Simulation summary

ωB97M-V//ωB97X-D3(BJ) gives the gas-phase dissociation Si2 → Si + Si (parent molecule: disilicon) (remark: not checked against measurements) a bond dissociation energy (BDE) at 0 K of 3.33 eV.
ωB97M-V//ωB97X-D3(BJ) predicts that the gas-phase bond fission of BFBr yielding BF + Br (remark: not checked against measurements) has a bond dissociation energy (BDE) at 0 K of 1.90 eV.
B2GP-PLYP-D3(BJ)//ωB97X-D3(BJ) gives the gas-phase dissociation BH2(OMe) → BH2 + OCH3 (remark: not checked against measurements) a bond dissociation energy (BDE) at 0 K of 5.96 eV.
PBE0-D3(BJ)//ωB97X-D3(BJ) gives the reaction SiCl3(OSiH3)(g) → SiCl3(g) + SiH3O(g) (remark: not checked against measurements) a bond dissociation energy (BDE) at 0 K of 5.49 eV.
B2GP-PLYP-D3(BJ)//ωB97X-D3(BJ) predicts that the gas-phase bond fission of CoF2Cl yielding CoF2 + Cl (remark: not checked against measurements) has a bond dissociation energy (BDE) at 0 K of 1.71 eV.
B2GP-PLYP-D3(BJ)//ωB97X-D3(BJ) predicts that the reaction NiCl(OH)(g) → NiCl(g) + OH(g) (remark: not checked against measurements; spin-contaminated; an electronic state is unsure) has a bond dissociation energy (BDE) at 0 K of 4.24 eV.
ωB97M-V//ωB97X-D3(BJ) gives the gas-phase dissociation ZnBr2 → ZnBr + Br (remark: not checked against measurements) a bond dissociation energy (BDE) at 0 K of 3.77 eV.
CCSD(T)//ωB97X-D3(BJ) predicts that the gas-phase dissociation SiH(OEt)2 → SiH(OEt) + OEt (remark: not checked against measurements; a structure keeps a stray imaginary mode) has a bond dissociation energy (BDE) at 0 K of 3.32 eV.
r²SCAN-D4//ωB97X-D3(BJ) gives the reaction SiH2(NCO)(g) → SiH2(g) + NCO(g) (remark: not checked against measurements) a bond dissociation energy (BDE) at 0 K of 4.25 eV.
ωB97M-V//ωB97X-D3(BJ) gives the gas-phase dissociation WOF4(OMe2) → WF4(OMe2) + O (remark: not checked against measurements) a bond dissociation energy (BDE) at 0 K of 7.18 eV.
B2GP-PLYP-D3(BJ)//ωB97X-D3(BJ) gives the reaction IrI(CO)2(g) → IrI(CO)(g) + CO(g) (remark: not checked against measurements; includes a large, rough spin-orbit shift; a ground state's spin is unsure) a bond dissociation energy (BDE) at 0 K of 2.82 eV.
B2GP-PLYP-D3(BJ)//ωB97X-D3(BJ) gives the gas-phase dissociation WO(NMe2) → WO + NMe2 (remark: not checked against measurements; a ground state's spin is unsure) a bond dissociation energy (BDE) at 0 K of 3.60 eV.
CCSD(T)//ωB97X-D3(BJ) predicts that the gas-phase dissociation Zn(NEtMe) → Zn + NEtMe (remark: not checked against measurements) has a bond dissociation energy (BDE) at 0 K of 0.58 eV.
B2GP-PLYP-D3(BJ)//ωB97X-D3(BJ) predicts that the gas-phase dissociation ZrCl2(NEtMe) → ZrCl(NEtMe) + Cl (remark: not checked against measurements; a ground state's spin is unsure) has a bond dissociation energy (BDE) at 0 K of 5.46 eV.
ωB97M-V//ωB97X-D3(BJ) gives the gas-phase dissociation YMe → Y + CH3 (remark: not checked against measurements; an atom's spin-orbit lowering may be too small) a bond dissociation energy (BDE) at 0 K of 2.83 eV.
PBE0-D3(BJ)//ωB97X-D3(BJ) predicts that the gas-phase dissociation Ru(EtCp)Me(CO) → Ru(EtCp)(CO) + CH3 (remark: not checked against measurements) has a bond dissociation energy (BDE) at 0 K of 2.46 eV.
B2GP-PLYP-D3(BJ)//ωB97X-D3(BJ) gives the gas-phase dissociation SiH2Cl2 → SiH2Cl + Cl (remark: not checked against measurements) a bond dissociation energy (BDE) at 0 K of 4.65 eV.
ωB97M-V//ωB97X-D3(BJ) gives the gas-phase bond fission of SnF4 yielding SnF3 + F (remark: not checked against measurements) a bond dissociation energy (BDE) at 0 K of 4.51 eV.
ωB97M-V//ωB97X-D3(BJ) predicts that the gas-phase dissociation CMe → C + CH3 (remark: not checked against measurements) has a bond dissociation energy (BDE) at 0 K of 3.79 eV.
ωB97M-V//ωB97X-D3(BJ) predicts that the gas-phase dissociation Ir(Me-amd)(cod) → Ir(cod) + Me-amd (Me-amd: N,N'-dimethylacetamidinato, cod: 1,5-cyclooctadiene) (remark: not checked against measurements) has a bond dissociation energy (BDE) at 0 K of 4.83 eV.
CCSD(T)//ωB97X-D3(BJ) predicts that the gas-phase dissociation As(iPr)Cl2 → As(iPr)Cl + Cl (remark: not checked against measurements) has a bond dissociation energy (BDE) at 0 K of 3.31 eV.
ωB97M-V//ωB97X-D3(BJ) gives the gas-phase bond fission of AlCl3(C2H4) yielding AlCl2(C2H4) + Cl (remark: not checked against measurements) a bond dissociation energy (BDE) at 0 K of 4.47 eV.
r²SCAN-D4//ωB97X-D3(BJ) predicts that the gas-phase bond fission of CHFBrI yielding CHFI + Br (remark: not checked against measurements) has a bond dissociation energy (BDE) at 0 K of 2.64 eV.
r²SCAN-D4//ωB97X-D3(BJ) predicts that the gas-phase dissociation SnH(OMe)3 → Sn(OMe)3 + H (remark: not checked against measurements) has a bond dissociation energy (BDE) at 0 K of 2.74 eV.
B2GP-PLYP-D3(BJ)//ωB97X-D3(BJ) gives the reaction FeCl2(CO)(g) → FeCl2(g) + CO(g) (remark: not checked against measurements) a bond dissociation energy (BDE) at 0 K of 0.51 eV.
r²SCAN-D4//ωB97X-D3(BJ) gives the gas-phase bond fission of AlBr3 yielding AlBr2 + Br (remark: not checked against measurements) a bond dissociation energy (BDE) at 0 K of 4.13 eV.
r²SCAN-D4//ωB97X-D3(BJ) gives the gas-phase dissociation Zn(OAc) → Zn + OAc (remark: not checked against measurements) a bond dissociation energy (BDE) at 0 K of 1.97 eV.
r²SCAN-D4//ωB97X-D3(BJ) gives the reaction MnI(CO)3(g) → MnI(CO)2(g) + CO(g) (remark: not checked against measurements; a ground state's spin is unsure) a bond dissociation energy (BDE) at 0 K of 1.64 eV.
ωB97M-V//ωB97X-D3(BJ) predicts that the gas-phase dissociation IrCp(PF3) → IrCp + PF3 (remark: not checked against measurements; a ground state's spin is unsure) has a bond dissociation energy (BDE) at 0 K of 2.75 eV.
ωB97M-V//ωB97X-D3(BJ) predicts that the gas-phase bond fission of OsI3 yielding OsI2 + I (remark: not checked against measurements) has a bond dissociation energy (BDE) at 0 K of 1.79 eV.
CCSD(T)//ωB97X-D3(BJ) predicts that the gas-phase bond fission of RuF(OH) yielding Ru(OH) + F (remark: not checked against measurements) has a bond dissociation energy (BDE) at 0 K of 5.27 eV.
ωB97M-V//ωB97X-D3(BJ) gives the gas-phase dissociation RuCpCl(CO)2 → RuCl(CO)2 + Cp (remark: not checked against measurements) a bond dissociation energy (BDE) at 0 K of 3.50 eV.